DFT results

With r2SCAN+U, we obtain for titanium(IV) oxide-B a net spin moment of 0.00 Bohr magnetons per atom.
With r2SCAN0, we obtain for Sr2Cs3Br2Cl5 (I4/mmm) a net spin moment of 0.00 Bohr magnetons per atom.
Calculations on MgPtC2N2 (C2/c) with DFT (PBEsol) yield a net spin moment of 0.00 Bohr magnetons per atom.
Calculations on La2SI2 (R-3m) with r2SCAN+rVV10 yield a net spin moment of 0.00 Bohr magnetons per atom.
With DFT (r2SCAN), we obtain for CsSbO3 (R-3) a net spin moment of 0.00 Bohr magnetons per atom.
With DFT (r2SCAN), we obtain for ilmenite-type MnGeO3 (R-3) a net spin moment of 0.00 Bohr magnetons per atom.
Calculations on GeSiH2 (P3m1) with DFT (r2SCAN) yield a net spin moment of 0.00 Bohr magnetons per atom.
Calculations on Y2Ge2O7 (yttrium digermanate) (C2/m) with DFT (r2SCAN) yield a net spin moment of 0.00 Bohr magnetons per atom.
Calculations on TcNiF6 (R-3) with r2SCAN+U yield a net spin moment of 0.12 Bohr magnetons per atom.
With DFT (r2SCAN), we obtain for ErMo2Si2C (P4/mmm) (remark: 4f moments left out) a net spin moment of 0.00 Bohr magnetons per atom.
Calculations on AlBeB (P-3m1) with DFT (r2SCAN) yield a net spin moment of 0.00 Bohr magnetons per atom.
With r2SCAN+U, we obtain for NiSrSi2O6 (I4/m) a net spin moment of 0.00 Bohr magnetons per atom.
Calculations on CaGeF6 (Imma) with DFT (r2SCAN) yield a net spin moment of 0.00 Bohr magnetons per atom.
Calculations on vacancy-ordered double perovskite dipotassium hexabromoplatinate (Fm-3m) with DFT (PBE) yield a net spin moment of 0.00 Bohr magnetons per atom.
Calculations on SnLi2S3 (C2/m) with HSEsol yield a net spin moment of 0.00 Bohr magnetons per atom.
With r2SCANh, we obtain for GaZn2LiO4 (Pc) a net spin moment of 0.00 Bohr magnetons per atom.